Relaxed structures from a DFT study of a Si dangling bond (backed by one Ge, one O and one Si) near the interface of HfO2/SiO2 on Si0.75Ge0.25(001) strained to Si

They can include metastable forms and reference structures, such as a clean host or a free molecule. Learned potentials proposed many of the starting structures, and made any amorphous part.

A reaction's end (Ge22H5Hf33O131Si100, net moment 1 μB), relaxed in r2SCAN:
291
Lattice="10.8885 0 0 0 10.8885 0 1.0626 -0.3853 38.1647" pbc="T T T"
O 2.847 2.757 0.121
Si 4.052 3.857 0.215
O 8.317 8.128 0.161
Si 9.481 9.264 0.183
Si 1.594 1.742 0.324
Si 2.002 7.046 0.27
Si 4.079 9.384 0.267
Si 7.208 6.97 0.39
Si 7.506 1.793 0.467
Si 9.151 3.563 0.473
Ge 2.833 0.046 1.54
Si 0.252 8.13 1.488
Si 8.521 0.046 1.627
Si 5.687 2.768 1.603
Si 3.072 5.501 1.633
Ge 5.593 8.173 1.628
Ge 8.308 5.375 1.73
Ge 0.066 2.746 1.77
Si 4.303 1.366 2.923
Si 9.816 6.779 2.942
Ge 1.563 4.203 2.983
Si 1.524 9.509 2.96
Ge 7.027 9.607 2.954
Si 6.921 4.08 3.13
Si 4.337 6.798 3.101
Si 9.767 1.282 3.171
Ge 8.409 8.148 4.34
Si 5.618 0.031 4.369
Ge 2.938 2.725 4.352
Si 8.349 2.702 4.428
Si 0.202 5.494 4.429
Si 2.915 8.189 4.366
Si 5.653 5.463 4.508
Si 0.263 10.83 4.463
Si 6.98 1.352 5.746
Si 1.571 6.836 5.743
Si 1.593 1.354 5.792
Si 4.263 4.092 5.774
Si 9.741 4.083 5.772
Si 7.047 6.819 5.811
Si 4.291 9.536 5.758
Si 9.746 9.504 5.763
Ge 8.358 -0.017 7.136
Ge 5.616 2.702 7.142
Si 2.971 0.029 7.159
Si 0.216 2.718 7.155
Ge 2.908 5.464 7.16
Si 8.415 5.459 7.164
Ge 11.072 8.129 7.165
Si 5.663 8.182 7.16
Si 9.74 1.353 8.513
Si 1.549 4.085 8.547
Ge 7.006 4.105 8.526
Si 4.323 6.803 8.533
Ge 1.576 9.547 8.524
Si 4.298 1.354 8.579
Si 9.726 6.782 8.592
Si 7.012 9.516 8.56
Si 5.691 0.01 9.936
Si 11.04 -0.023 9.9
Ge 8.358 2.679 9.947
Si 2.96 2.776 9.903
Si 11.097 5.429 9.947
Si 5.64 5.451 9.94
Si 8.364 8.161 9.947
Ge 2.965 8.157 9.953
Si 1.566 1.359 11.109
Si 9.699 4.094 11.274
Si 1.566 6.786 11.318
Si 6.987 6.804 11.288
Si 4.377 9.536 11.284
Si 9.702 9.523 11.346
Si 7.001 1.325 11.395
Si 4.33 4.095 11.356
Ge 2.957 0.08 12.521
Ge 11.059 2.617 12.52
Ge 8.322 5.436 12.713
Si 2.99 5.515 12.693
Si 11.095 8.152 12.68
Si 8.336 -0.047 12.793
Si 5.676 2.715 12.782
Ge 5.679 8.159 12.76
Ge 1.576 4.028 13.822
Si 1.647 9.558 13.875
Si 9.775 1.294 14.045
Si 4.29 1.311 14.079
Si 9.733 6.823 14.067
Si 6.996 4.069 14.209
Si 4.227 6.886 14.198
Ge 7.031 9.505 14.341
Si 2.63 2.487 15.232
Si 10.977 5.196 15.182
Si 0.538 0.143 15.293
Si 8.765 2.938 15.354
Si 3.257 8.75 15.373
Si 5.058 10.402 15.411
Si 5.825 5.738 15.483
Si 8.252 7.815 15.626
O 1.556 1.351 15.7
O 9.891 4.084 15.765
O 7.066 6.73 15.858
O 1.176 5.896 16.179
O 3.024 3.29 16.569
O 8.284 2.115 16.675
O 11.175 10.227 16.694
H 5.315 -0.052 16.811
O 2.486 8.683 16.835
O 5.092 5.439 16.896
H 0.899 6.313 17.002
O 8.904 8.068 17.1
Si 1.269 9.368 17.694
O 6.432 3.465 17.769
Si 7.832 2.709 18.132
Si 2.565 3.354 18.13
O 10.087 5.908 18.094
Si 5.324 4.562 18.241
O 1.041 3.944 18.264
O 11.232 8.201 18.323
Si 9.778 7.484 18.354
O 9.16 3.532 18.607
O 2.638 1.863 18.713
O 3.831 4.162 18.769
Si 10.475 4.483 18.823
O 1.9 10.263 18.862
O 7.388 1.607 19.188
O 6.08 5.305 19.44
H 5.435 7.928 19.481
Si 2.006 0.765 19.708
O 9.004 7.712 19.757
O 11.39 1.291 20.034
O 6.586 10.21 20.225
O 10.667 4.76 20.379
Si 7.471 0.636 20.487
O 9.068 0.32 20.614
Si 6.377 5.048 21.008
O 2.848 0.593 21.052
Hf 5.882 8.599 21.114
Si 10.351 1.053 21.233
O 7.819 4.42 21.327
Si 9.139 7.979 21.367
O 5.23 4.065 21.618
O 6.311 6.538 21.653
O 10.297 8.948 21.747
O 3.308 5.809 21.821
O 7.05 1.329 21.868
Hf 9.703 4.471 22.038
O 10.038 2.438 22.084
O 7.73 8.491 22.061
O 9.285 6.572 22.219
O 4.185 8.314 22.164
O 1.577 7.759 22.259
O 2.794 3.175 22.35
Si 3.855 4.379 22.38
O 10.991 0.277 22.499
Si 3.022 7.221 22.549
O 5 10.641 22.817
Hf 3.199 1.008 22.966
O 11.29 4.843 23.32
Hf 0.654 9.241 23.28
Hf 7.526 6.67 23.466
O 2.501 9.988 23.536
Hf 6.445 0.919 23.705
O 1.572 1.803 23.932
O 4.853 2.147 23.861
O 3.789 4.648 24.027
O 6.448 5.026 23.986
Hf 10.42 1.542 24.131
O 8.842 4.875 24.11
O 8.396 2.022 24.206
O 3.311 7.216 24.215
O 5.862 7.612 24.241
Hf 4.453 9.237 24.236
Hf 1.826 3.809 24.338
O 11.435 7.823 24.798
Hf 10.407 6.031 24.903
O 8.699 7.453 24.939
O 10.595 10.595 24.899
O 6.266 10.135 24.966
Hf 7.492 3.621 25.167
Hf 5.018 5.943 25.151
O 3.731 0.391 25.268
O 10.963 3.098 25.43
O 6.547 1.664 25.745
O 1.348 5.493 25.653
Hf 4.515 2.25 25.956
O 2.678 3.04 26.095
O 5.58 4.048 26.114
Hf 2.138 7.333 26.142
O 3.69 8.797 26.153
O 6.675 6.283 26.513
O 3.737 6.043 26.679
O 8.578 9.757 26.694
O 9.739 5.989 26.774
Hf 6.795 -0.237 26.866
Hf 8.266 7.583 26.93
Hf 10.498 10.418 26.938
O 1.426 0.779 27.018
O 1.248 9.115 27.023
Hf 3.004 10.479 27.041
O 7.97 3.745 27.077
O 9.901 1.45 27.191
Hf 0.904 2.72 27.306
O 4.681 0.86 27.558
O 6.438 8.834 27.705
Hf 6.473 4.898 28.047
O 1.916 6.906 28.232
O 9.946 7.93 28.188
O 7.254 1.089 28.357
O 10.354 3.902 28.375
Hf 8.84 2.479 28.525
O 2.196 3.799 28.498
O 4.873 3.609 28.585
Hf 3.334 5.48 28.638
O 7.99 6.15 28.728
Hf 9.917 5.848 28.9
O 5.188 6.369 29.018
O 2.755 9.697 29.013
O 10.594 10.325 29.038
Hf 11.698 8.503 29.121
Hf 5.575 1.828 29.358
O 0.904 1.857 29.53
Hf 5.734 8.32 29.528
O 7.258 3.436 29.568
O 5.378 10.466 29.863
O 3.7 1.483 30.079
O 11.039 6.929 30.282
O 9.246 1.864 30.438
Hf 2.344 2.958 30.353
O 2.902 5.107 30.549
O 7.351 8.202 30.516
Hf 10.872 0.481 30.734
Hf 3.558 10.336 30.672
O 9.502 4.643 30.915
O 4.369 8.44 31.048
O 0.92 9.349 31.041
O 5.829 2.473 31.411
Hf 7.9 3.217 31.536
O 1.923 0.835 31.783
O 1.038 3.683 31.809
Si 10.553 4.487 32.117
Si 7.684 8.399 32.08
O 3.478 3.365 32.243
O 7.057 4.906 32.237
Hf 11.138 7.851 32.266
O 9.862 0.071 32.441
O 2.363 7.198 32.426
O 9.145 7.844 32.363
O 7.431 9.944 32.47
Hf 2.485 5.169 32.595
Si 4.808 2.583 32.674
O 7.794 1.7 32.815
O 11.203 5.799 32.788
O 6.481 7.577 32.906
O 3.204 9.821 32.878
Si 8.389 0.231 33.072
O 4.238 1.115 33.096
O 4.706 5.926 33.102
Hf 4.037 7.934 33.091
Si 2.732 0.456 33.157
O 9.757 3.561 33.232
Si 6.354 5.925 33.233
O 5.421 3.309 34.011
O 11.19 8.695 34.084
O 1.91 0.757 34.486
O 2.414 5.162 34.576
O 8.247 0.037 34.705
O 7.168 5.828 34.657
Si 9.967 3.413 34.876
O 3.406 7.586 34.979
O 11.492 2.868 35.244
O 8.785 2.483 35.446
O 9.621 4.888 35.439
O 9.25 7.448 35.416
O 3.473 2.528 35.523
Si 5.099 2.78 35.522
Si 10.755 8.11 35.503
Si 1.941 1.946 35.586
Si 8.474 6.039 35.599
Si 2.429 6.422 35.576
Si 7.792 1.217 35.699
O 6.18 1.553 35.684
O 11.815 6.958 35.908
O 5.436 3.775 36.787
O 10.803 9.193 36.764
O 1.844 1.255 37.061
O 2.845 5.84 37.058
O 7.859 5.967 37.114
O 8.106 0.739 37.214
H 5.797 9.574 37.231
H 10.739 3.64 37.343
O 4.028 7.898 37.977

A reaction's end (Ge22H5Hf33O131Si100, net moment 1 μB), relaxed in r2SCAN:
291
Lattice="10.8885 0 0 0 10.8885 0 1.0626 -0.3853 38.1647" pbc="T T T"
O 2.843 2.772 0.079
O 8.314 8.142 0.128
Si 4.05 3.869 0.229
Si 9.478 9.278 0.208
Si 1.596 1.755 0.335
Si 2.001 7.068 0.303
Si 4.072 9.399 0.293
Si 7.208 6.988 0.41
Si 7.504 1.811 0.497
Si 9.143 3.582 0.496
Si 0.246 8.148 1.511
Ge 2.829 0.067 1.555
Si 8.517 0.06 1.644
Si 5.678 2.783 1.619
Si 3.074 5.515 1.645
Ge 5.592 8.189 1.64
Ge 8.306 5.4 1.746
Ge 0.07 2.763 1.772
Si 4.296 1.387 2.954
Ge 1.56 4.22 3.005
Si 9.811 6.802 2.977
Si 1.521 9.533 2.984
Ge 7.023 9.623 2.981
Si 6.917 4.101 3.147
Si 4.338 6.815 3.12
Si 9.769 1.303 3.184
Si 5.617 0.052 4.386
Si 8.35 2.724 4.439
Ge 2.933 2.75 4.373
Si 0.208 5.518 4.446
Si 2.916 8.211 4.381
Ge 8.405 8.173 4.364
Si 0.26 -0.033 4.483
Si 5.653 5.484 4.528
Si 1.589 1.381 5.819
Si 6.98 1.379 5.769
Si 4.26 4.12 5.803
Si 9.739 4.109 5.793
Si 7.042 6.843 5.84
Si 1.574 6.863 5.769
Si 9.743 9.534 5.792
Si 4.289 9.56 5.783
Ge 8.36 0.019 7.158
Si 2.969 0.055 7.179
Si 0.212 2.748 7.177
Ge 5.613 2.729 7.157
Ge 2.915 5.501 7.185
Si 8.414 5.485 7.183
Si 5.66 8.209 7.185
Ge 11.072 8.155 7.18
Si 9.738 1.39 8.549
Ge 6.999 4.135 8.55
Ge 1.571 9.576 8.55
Si 4.298 1.381 8.602
Si 1.548 4.122 8.566
Si 4.325 6.838 8.577
Si 9.725 6.814 8.614
Si 7.01 9.552 8.581
Si 11.039 0.008 9.914
Si 2.96 2.811 9.911
Si 5.692 0.041 9.953
Ge 8.347 2.717 9.969
Si 5.651 5.483 9.966
Si 11.097 5.465 9.96
Ge 2.967 8.203 9.978
Si 8.367 8.202 9.956
Si 1.57 1.392 11.123
Si 9.696 4.138 11.294
Si 1.557 6.829 11.337
Si 7.004 6.848 11.315
Si 4.38 9.583 11.324
Si 6.995 1.354 11.427
Si 4.335 4.117 11.373
Si 9.685 9.574 11.368
Ge 2.982 0.15 12.531
Ge 11.02 2.619 12.49
Ge 8.359 5.496 12.72
Si 2.994 5.552 12.676
Si 11.099 8.223 12.683
Si 8.326 -0.016 12.822
Si 5.668 2.746 12.802
Ge 5.682 8.203 12.761
Ge 1.571 4.027 13.762
Si 1.649 9.64 13.869
Si 9.765 1.334 14.076
Si 4.28 1.365 14.143
Si 9.736 6.932 14.113
Si 7.007 4.128 14.188
Si 4.231 6.919 14.183
Ge 7.008 9.538 14.377
Si 10.914 5.193 15.032
Si 2.598 2.541 15.226
Si 0.541 0.204 15.291
Si 8.752 3.01 15.321
Si 3.227 8.755 15.319
Si 5 10.405 15.424
Si 5.827 5.762 15.451
Si 8.211 7.861 15.657
O 1.538 1.42 15.773
O 9.9 4.146 15.801
O 7.033 6.764 15.925
O 1.258 5.874 16.243
H 2.043 5.294 16.338
H 1.505 6.824 16.43
O 2.883 3.477 16.558
O 8.23 2.241 16.67
O 2.278 8.422 16.738
O 11.173 10.257 16.697
H 5.274 -0.083 16.836
O 5.086 5.379 16.87
O 8.845 8.097 17.164
Si 1.225 9.331 17.649
O 6.464 3.525 18.059
O 10.041 5.927 18.136
Si 7.867 2.719 18.168
Si 2.556 3.366 18.15
O 1.05 3.971 18.342
Si 5.308 4.629 18.276
Si 9.731 7.503 18.387
O 11.155 8.278 18.416
O 2.674 1.853 18.664
O 9.208 3.497 18.695
O 2.032 10.209 18.747
O 3.823 4.172 18.797
Si 10.475 4.523 18.849
O 7.477 1.479 19.104
O 5.931 5.562 19.447
Si 2.085 0.697 19.621
O 8.96 7.703 19.823
O 0.571 1.18 19.99
O 6.664 10.053 20.13
Si 7.535 0.526 20.397
O 10.68 4.818 20.411
O 9.127 0.222 20.595
O 2.943 0.543 20.977
Si 6.373 5.174 20.963
Si 10.405 0.994 21.181
O 7.811 4.508 21.236
Si 9.172 7.968 21.414
Hf 5.988 8.785 21.461
O 5.269 4.14 21.585
O 6.376 6.645 21.668
O 7.069 1.197 21.784
O 3.234 5.737 21.812
O 10.345 8.933 21.757
O 10.054 2.394 22.005
Hf 9.685 4.435 22.006
O 4.139 8.206 22.024
O 7.834 8.56 22.234
O 2.84 3.115 22.29
Si 3.87 4.343 22.336
O 9.301 6.562 22.269
O 1.541 7.682 22.296
O 11.069 0.261 22.469
Si 3.004 7.166 22.52
O 5.378 10.26 22.721
Hf 3.14 1.011 22.901
O 11.273 4.783 23.307
Hf 0.69 9.214 23.278
O 2.583 9.94 23.424
Hf 7.558 6.622 23.508
Hf 6.572 0.831 23.673
O 4.884 1.925 23.718
O 1.597 1.791 23.877
O 3.822 4.571 23.995
O 6.452 4.984 23.974
Hf 10.438 1.518 24.091
O 8.41 1.971 24.136
O 8.843 4.844 24.113
O 3.332 7.186 24.194
O 5.858 7.595 24.206
Hf 1.833 3.805 24.331
Hf 4.426 9.181 24.284
O 11.453 7.811 24.812
Hf 10.415 6.018 24.887
O 10.628 10.589 24.878
O 8.717 7.438 24.951
O 6.216 10.13 25.035
Hf 5.019 5.895 25.14
O 3.71 0.302 25.212
Hf 7.488 3.583 25.168
O 10.994 3.033 25.408
O 1.364 5.457 25.619
O 6.573 1.653 25.677
Hf 4.525 2.169 25.859
O 2.707 2.988 26.053
O 5.569 3.983 26.082
Hf 2.143 7.294 26.168
O 3.702 8.747 26.183
O 6.687 6.248 26.474
O 3.742 5.998 26.662
O 8.596 9.753 26.674
O 9.781 5.977 26.763
Hf 6.812 -0.263 26.904
Hf 8.287 7.567 26.944
Hf 10.514 10.404 26.942
O 1.449 0.753 27.003
O 1.269 9.099 27.022
O 7.982 3.736 27.058
Hf 3.012 10.45 27.063
O 9.917 1.432 27.195
Hf 0.929 2.692 27.317
O 4.683 0.876 27.499
O 6.484 8.802 27.708
Hf 6.499 4.898 28.049
O 1.932 6.882 28.225
O 9.96 7.924 28.177
O 7.253 1.119 28.334
O 10.379 3.895 28.352
Hf 8.866 2.477 28.534
O 2.231 3.771 28.474
O 4.894 3.66 28.619
Hf 3.37 5.451 28.654
O 8.012 6.154 28.702
Hf 9.947 5.835 28.909
O 5.214 6.376 28.998
O 2.762 9.7 29.023
O 10.611 10.314 29.024
Hf 0.822 8.492 29.134
Hf 5.587 1.864 29.358
O 0.914 1.848 29.5
Hf 5.755 8.316 29.544
O 7.29 3.452 29.557
O 5.399 10.471 29.812
O 3.717 1.491 30.045
O 11.059 6.917 30.268
O 9.266 1.86 30.425
Hf 2.345 2.952 30.358
O 2.89 5.095 30.536
O 7.372 8.192 30.521
Hf 10.888 0.47 30.739
Hf 3.596 10.347 30.676
O 9.53 4.648 30.888
O 4.395 8.456 31.043
O 0.905 9.344 31.041
O 5.841 2.487 31.391
Hf 7.918 3.227 31.552
O 1.935 0.841 31.753
O 1.043 3.669 31.809
Si 10.565 4.486 32.11
Si 7.701 8.388 32.092
O 3.493 3.364 32.224
O 7.062 4.912 32.227
Hf 11.154 7.852 32.303
O 9.871 0.078 32.431
O 2.383 7.195 32.414
O 9.162 7.824 32.354
O 7.454 9.935 32.468
Hf 2.503 5.167 32.62
Si 4.823 2.584 32.669
O 7.795 1.688 32.781
O 11.224 5.796 32.776
O 6.489 7.574 32.906
O 3.197 9.821 32.851
O 4.25 1.098 33.031
Si 8.398 0.23 33.08
Si 2.736 0.46 33.144
O 4.713 5.927 33.094
Hf 4.043 7.935 33.118
O 9.74 3.572 33.208
Si 6.363 5.921 33.244
O 5.431 3.303 34.001
O 11.184 8.709 34.089
O 1.914 0.769 34.462
O 2.428 5.178 34.58
O 8.253 0.05 34.703
O 7.174 5.825 34.657
Si 9.965 3.421 34.873
O 3.403 7.591 34.971
O 11.494 2.872 35.205
O 8.773 2.494 35.408
O 9.626 4.902 35.41
O 9.247 7.458 35.393
O 3.476 2.531 35.475
Si 5.104 2.784 35.532
Si 10.745 8.127 35.523
Si 1.944 1.951 35.586
Si 8.478 6.048 35.616
Si 2.427 6.43 35.603
Si 7.794 1.225 35.715
O 6.181 1.549 35.662
O 11.807 6.959 35.876
O 5.441 3.78 36.781
O 10.81 9.201 36.77
O 1.852 1.264 37.048
O 2.839 5.864 37.073
O 7.869 5.974 37.119
O 8.118 0.768 37.219
H 10.7 3.631 37.34
H 5.787 9.589 37.252
O 4.02 7.917 37.975

A reaction's end (Ge22H5Hf33O131Si100, net moment 1 μB), relaxed in r2SCAN:
291
Lattice="10.8885 0 0 0 10.8885 0 1.0626 -0.3853 38.1647" pbc="T T T"
O 2.874 2.697 0.064
O 8.346 8.07 0.123
Si 4.066 3.81 0.221
Si 9.495 9.222 0.204
Si 1.613 1.695 0.313
Si 2.016 7.004 0.285
Si 4.097 9.329 0.269
Si 7.227 6.929 0.399
Si 7.519 1.75 0.476
Si 9.164 3.513 0.477
Ge 2.847 -0.006 1.524
Si 0.267 8.083 1.492
Si 8.528 -0.005 1.624
Si 5.697 2.717 1.601
Si 3.083 5.445 1.626
Ge 5.613 8.124 1.624
Ge 8.323 5.328 1.722
Ge 0.089 2.693 1.754
Si 4.32 1.306 2.922
Si 9.836 6.722 2.947
Ge 1.583 4.141 2.986
Si 1.551 9.453 2.96
Ge 7.047 9.549 2.961
Si 6.944 4.023 3.125
Si 4.364 6.733 3.089
Si 9.793 1.225 3.158
Ge 2.957 2.662 4.341
Si 2.945 8.118 4.35
Ge 8.43 8.089 4.332
Si 5.639 -0.03 4.359
Si 8.375 2.639 4.412
Si 0.228 5.435 4.418
Si 5.674 5.4 4.498
Si 0.282 10.771 4.452
Si 7.01 1.288 5.738
Si 1.604 6.767 5.736
Si 4.323 9.459 5.744
Si 1.618 1.287 5.784
Si 4.287 4.026 5.767
Si 9.769 4.015 5.76
Si 7.071 6.753 5.803
Si 9.771 9.442 5.759
Si 2.996 -0.058 7.129
Si 0.239 2.647 7.143
Ge 5.642 2.635 7.121
Si 8.441 5.391 7.14
Ge 0.222 8.067 7.138
Ge 8.386 10.809 7.128
Ge 2.933 5.388 7.152
Si 5.695 8.113 7.152
Si 4.332 1.254 8.537
Si 9.774 1.283 8.515
Si 1.581 3.995 8.544
Ge 7.036 4.035 8.507
Si 4.346 6.735 8.52
Ge 1.603 9.48 8.52
Si 9.771 6.711 8.554
Si 7.052 9.444 8.561
Si 5.714 -0.066 9.918
Si 11.079 -0.09 9.9
Si 2.983 2.632 9.866
Ge 8.384 2.611 9.924
Si 5.668 5.38 9.904
Si 11.122 5.358 9.916
Ge 2.991 8.088 9.936
Si 8.442 8.094 9.918
Si 1.606 1.253 11.16
Si 7.048 6.739 11.222
Si 4.363 3.955 11.265
Si 9.733 4.022 11.251
Si 1.584 6.712 11.293
Si 4.385 9.48 11.28
Si 7.036 1.243 11.374
Si 9.771 9.45 11.363
Ge 11.086 2.561 12.505
Ge 2.97 -0.049 12.605
Si 2.994 5.339 12.556
Si 5.701 2.633 12.74
Ge 8.35 5.377 12.653
Ge 5.754 8.114 12.669
Si 11.173 8.085 12.721
Si 8.373 -0.117 12.781
Ge 1.581 3.975 13.842
Si 4.365 6.648 13.877
Si 9.809 1.238 14.035
Si 9.722 6.778 14.029
Si 4.322 1.27 14.085
Si 7.04 3.992 14.146
Si 1.736 9.402 14.062
Ge 7.037 9.443 14.321
Si 10.952 5.186 15.145
Si 2.65 2.432 15.217
Si 0.538 0.105 15.334
Si 8.793 2.903 15.326
Si 5.845 5.646 15.378
Si 5.151 10.44 15.462
Si 8.234 7.753 15.597
O 1.596 1.292 15.737
O 9.901 4.056 15.779
O 7.033 6.676 15.824
Si 3.294 8.906 15.805
H 3.849 7.564 16.09
O 0.917 6.1 16.209
O 3.031 3.27 16.561
O 8.254 2.16 16.683
H 5.572 0.081 16.793
O 5.08 5.366 16.8
O 10.995 10.36 16.795
H 1.409 5.651 16.904
O 8.831 7.997 17.112
O 2.457 9.207 17.193
Si 1.045 9.574 17.881
O 6.561 3.628 17.968
Si 2.609 3.358 18.115
Si 7.896 2.73 18.156
O 1.116 4.055 18.244
Si 5.341 4.657 18.226
O 9.996 5.896 18.245
Si 9.716 7.484 18.379
O 11.115 8.285 18.403
O 2.628 1.879 18.737
O 9.277 3.433 18.678
O 3.875 4.164 18.76
Si 10.52 4.486 18.859
O 7.378 1.577 19.143
O 1.45 10.429 19.182
O 5.926 5.597 19.413
Si 1.939 0.927 19.834
O 8.923 7.763 19.803
O 6.688 10.129 20.158
O 0.569 1.696 20.264
Si 7.532 0.618 20.425
O 10.75 4.713 20.429
O 9.153 0.412 20.546
Si 6.354 5.248 20.942
O 2.897 0.675 21.098
O 7.804 4.604 21.224
Si 10.335 1.201 21.291
Si 9.149 8.049 21.388
Hf 5.971 8.866 21.473
O 5.247 4.227 21.59
O 6.344 6.725 21.641
O 10.313 9.023 21.733
O 7.092 1.242 21.841
O 3.214 5.82 21.82
Hf 9.681 4.546 22.017
O 4.114 8.295 22.055
O 9.911 2.51 22.204
O 7.815 8.625 22.235
O 9.29 6.646 22.254
O 1.51 7.768 22.297
O 2.821 3.208 22.362
Si 3.858 4.434 22.361
O 10.959 0.357 22.526
Si 2.97 7.248 22.527
O 5.356 10.338 22.741
Hf 3.115 1.104 23.013
O 11.266 4.897 23.322
Hf 11.53 9.298 23.277
Hf 7.539 6.692 23.493
O 2.534 10.014 23.464
Hf 6.542 0.895 23.724
O 4.883 2.028 23.775
O 1.533 1.875 23.913
O 3.803 4.677 24.015
O 6.433 5.063 23.972
O 8.822 4.91 24.118
Hf 10.38 1.59 24.187
O 8.353 2.007 24.233
O 3.3 7.267 24.203
O 5.841 7.665 24.198
Hf 1.81 3.89 24.342
Hf 4.394 9.242 24.276
O 11.423 7.876 24.81
Hf 10.391 6.083 24.905
O 10.601 10.624 24.907
O 8.686 7.49 24.957
Hf 5.008 5.976 25.146
O 6.18 10.184 25.057
O 3.678 0.398 25.219
Hf 7.459 3.655 25.178
O 10.96 3.149 25.438
O 1.344 5.535 25.644
O 6.53 1.703 25.748
Hf 4.513 2.244 25.925
O 2.683 3.06 26.062
O 5.553 4.062 26.083
Hf 2.12 7.366 26.16
O 3.683 8.821 26.184
O 6.67 6.298 26.487
O 3.726 6.073 26.666
O 8.561 9.796 26.693
O 9.752 6.028 26.78
Hf 6.77 -0.225 26.928
O 1.418 0.81 27
Hf 8.258 7.615 26.955
O 1.242 9.148 27.031
Hf 10.48 10.442 26.953
O 7.963 3.783 27.068
Hf 2.98 10.507 27.068
O 9.888 1.482 27.166
Hf 0.909 2.75 27.319
O 4.659 0.891 27.526
O 6.458 8.825 27.717
Hf 6.475 4.932 28.051
O 1.916 6.941 28.233
O 9.932 7.973 28.195
O 7.245 1.141 28.362
O 10.356 3.935 28.365
Hf 8.845 2.512 28.531
O 2.212 3.821 28.477
O 4.88 3.65 28.579
Hf 3.333 5.508 28.642
O 7.983 6.191 28.715
Hf 9.915 5.874 28.916
O 5.189 6.391 29.006
O 2.733 9.748 29.025
O 10.589 10.363 29.035
Hf 11.685 8.532 29.139
Hf 5.577 1.889 29.367
O 0.904 1.889 29.5
Hf 5.74 8.33 29.55
O 7.271 3.484 29.561
O 5.388 10.483 29.819
O 3.708 1.514 30.056
Hf 2.343 2.983 30.349
O 11.042 6.946 30.272
O 9.256 1.899 30.425
O 2.898 5.121 30.534
O 7.356 8.196 30.526
Hf 10.879 0.509 30.741
Hf 3.586 10.367 30.676
O 9.509 4.678 30.897
O 4.371 8.468 31.04
O 0.885 9.371 31.046
O 5.828 2.512 31.393
Hf 7.907 3.25 31.551
O 1.926 0.858 31.754
O 1.034 3.698 31.795
Si 10.553 4.506 32.109
Si 7.685 8.406 32.093
O 3.478 3.382 32.226
O 7.05 4.935 32.221
Hf 11.138 7.872 32.298
O 9.857 0.1 32.424
O 2.366 7.215 32.415
O 9.146 7.85 32.364
O 7.434 9.958 32.445
Hf 2.489 5.187 32.606
Si 4.809 2.602 32.668
O 7.78 1.708 32.78
O 11.209 5.815 32.779
O 6.475 7.596 32.915
O 3.19 9.835 32.852
O 4.241 1.114 33.03
Si 8.382 0.246 33.063
Si 2.727 0.473 33.139
O 4.702 5.944 33.089
Hf 4.028 7.949 33.118
O 9.741 3.573 33.203
Si 6.351 5.94 33.24
O 5.423 3.311 34.002
O 11.18 8.71 34.094
O 1.903 0.767 34.457
O 2.422 5.166 34.565
O 8.244 0.043 34.683
O 7.165 5.83 34.651
Si 9.963 3.412 34.866
O 3.393 7.583 34.972
O 11.492 2.867 35.204
O 8.774 2.481 35.406
O 9.623 4.891 35.405
O 9.243 7.447 35.394
O 3.473 2.526 35.475
Si 5.101 2.774 35.525
Si 10.744 8.11 35.52
Si 1.941 1.944 35.581
Si 8.473 6.036 35.606
Si 2.422 6.412 35.592
Si 7.791 1.212 35.7
O 6.178 1.539 35.65
O 11.802 6.94 35.872
O 5.446 3.757 36.781
O 10.814 9.175 36.774
O 1.855 1.237 37.035
O 2.833 5.817 37.052
O 7.865 5.94 37.108
O 8.118 0.728 37.197
H 5.815 9.514 37.227
H 10.721 3.568 37.324
O 4.051 7.84 37.96
